According to r²SCAN+rVV10, Cs3Zr4Se8 (space group R3m) has an intermediate-to-minimum plasma frequency ratio of 11.9.
According to r²SCAN+rVV10, orthorhombic F6Pb2Sn (space group Cmcm, No. 63) has a V/N of 17.6 Å³/atom.
According to r2SCAN, Mg2PdPt4Zn3 (space group Pmm2) has a V/N of 14.6 Å³/atom.
According to Boltzmann equation in PET-MAD, on a structure that the potential relaxed and DFT didn't, monoclinic AlF4Li (space group P21/c, No. 14) (temperature: 300) has a proportion of lattice thermal conductivity due to interband phonon tunnelling at 300 K (Boltzmann transport, machine-learned interatomic potential) of 10 %, a proportion of heat-carrying phonon scattering due to 4-phonon interactions at 300 K (Peierls-Boltzmann equation, machine-learning force field) of 8 % and a phonon MFP at 50% of cumulative κL at 300 K from the Boltzmann transport equation with an MLIP of 8.8 nm.